Computed values

* ordered Ta0.5Nb0.5Mo (100) surface [Cmm2, no. 35], 9.5 Å film: r2SCAN+SOC (remark: doubtful: it includes the strain energy of another functional's geometry) surface energy 3.2 J/m²
* Mg3Y3Au2Cu [P31m], neutral Au vacancy, 27-atom cell: r²SCAN density of states within about 0.4 eV of the Fermi level 0.725 states/eV per atom
* ordered PbSe0.5Te0.5 [Pm, no. 6], As substitutional on Te (site 2 of 3), 1 in 6: r²SCAN (remark: doubtful) substitution energy 1.2 eV
* LaMn2Al2C [P4/mmm, no. 123], neutral vacancy on the Mn sublattice, 24-atom cell: PBEsol+DMFT largest lasting moment of a d shell in the paramagnet 2.144 μB, largest instantaneous moment of a d shell 2.729 μB